Simulation summary

Ti2NI (No. 187) / PET-OMAD-S (machine-learned potential) / lowest q = 0 optical phonon frequency ν_opt (minus sign if imaginary): 156.9 cm⁻¹